First-principles data

Pb3Sn2MgS6 (C2/m, No. 12)
functional: PBEsol
shear modulus (Hill average): 29.27 GPa
Young's modulus (Hill average): 75.33 GPa
Poisson's ratio (Hill average): 0.287
longitudinal speed of sound in a polycrystal: 3.953 km/s
transverse speed of sound in a polycrystal: 2.161 km/s
elastic Debye temperature: 249.6 K

Rh6SnPb (C2/m, No. 12), C2/m ordered phase
functional: HSE06
remark: doubtful: it includes the strain energy of another functional's geometry
energy relative to the Cmmm order: -2.234 meV/atom

Pt2TiTeSe5 (Cm, No. 8), at the lattice parameters of Pt2PdTeSe5
functional: r2SCAN
remark: doubtful: it relaxed to a cell whose proportions differ from the given one's by over 8%
calculated band gap: 0.0 eV

ordered Hg0.4Mg0.6Te (R3m, No. 160)
functional: PET-MAD-S 1.6 (machine-learned potential)
bulk modulus: 37 GPa